## zircon-type LuVO4 (I41/amd)
DD-r²SCANH with spin-orbit coupling results
minimum direct energy gap less the fundamental gap with the dielectric-dependent hybrid DD-r²SCANH: 0.00 eV

## monoclinic IrSiTe (C2/c)
DD-r²SCANH with spin-orbit coupling results
minimum direct energy gap less the fundamental gap with the dielectric-dependent hybrid DD-r²SCANH: 0.13 eV

## monoclinic CsAsO3 (P21/c)
DD-r²SCANH with spin-orbit coupling results
minimum direct energy gap less the fundamental gap with the dielectric-dependent hybrid DD-r²SCANH: 0.11 eV

## monoclinic Zn2SbN3 (C2/m)
DD-r²SCANH with spin-orbit coupling results
minimum direct energy gap less the fundamental gap with the dielectric-dependent hybrid DD-r²SCANH: 0.31 eV

## monoclinic MgZnBe2Te4 (Pc)
DD-r²SCANH with spin-orbit coupling results
minimum direct energy gap less the fundamental gap with the dielectric-dependent hybrid DD-r²SCANH: 0.01 eV

## hexagonal BaHgSe (P63/mmc)
DD-r²SCANH with spin-orbit coupling results
minimum direct energy gap less the fundamental gap with the dielectric-dependent hybrid DD-r²SCANH: 0.00 eV

## orthorhombic ZnGaSbTe (Pmm2)
DD-r²SCANH with spin-orbit coupling results
minimum direct energy gap less the fundamental gap with the dielectric-dependent hybrid DD-r²SCANH: 0.07 eV

## orthorhombic PbO (Pnma)
DD-r²SCANH with spin-orbit coupling results
minimum direct energy gap less the fundamental gap with the dielectric-dependent hybrid DD-r²SCANH: 0.33 eV

## Si5O(AsO4)6 (R-3)
DD-r²SCANH with spin-orbit coupling results
minimum direct energy gap less the fundamental gap with the dielectric-dependent hybrid DD-r²SCANH: 0.00 eV

## hexagonal MgZn3O4 (P63mc)
DD-r²SCANH with spin-orbit coupling results
minimum direct energy gap less the fundamental gap with the dielectric-dependent hybrid DD-r²SCANH: 0.00 eV

## Tl2Si4O9 (P63/m)
DD-r²SCANH with spin-orbit coupling results
minimum direct energy gap less the fundamental gap with the dielectric-dependent hybrid DD-r²SCANH: 0.09 eV

## hexagonal AlRhO3 (P63/mmc)
DD-r²SCANH with spin-orbit coupling results
minimum direct energy gap less the fundamental gap with the dielectric-dependent hybrid DD-r²SCANH: 0.11 eV

## Li4Ag5CuCd4In10S24 (P-4)
DD-r²SCANH with spin-orbit coupling results
minimum direct energy gap less the fundamental gap with the dielectric-dependent hybrid DD-r²SCANH: 0.00 eV

## monoclinic Rb2W2O7 (C2/c)
DD-r²SCANH with spin-orbit coupling results
minimum direct energy gap less the fundamental gap with the dielectric-dependent hybrid DD-r²SCANH: 0.05 eV

## triclinic SrNb3Br9 (P-1)
DD-r²SCANH with spin-orbit coupling results
minimum direct energy gap less the fundamental gap with the dielectric-dependent hybrid DD-r²SCANH: 0.03 eV

## orthorhombic B4ON3F (Pnma)
DD-r²SCANH results
minimum direct energy gap less the fundamental gap with the dielectric-dependent hybrid DD-r²SCANH: 0.23 eV